We ran r2SCAN with HSE06 band edges on a calcium interstitial in monoclinic Nb₂Ca₄O₉ (P2₁/c) (remark: further charges may be stable) and found that its emission FWHM at 300 K for hole capture in charge state +1 is 0.66 eV.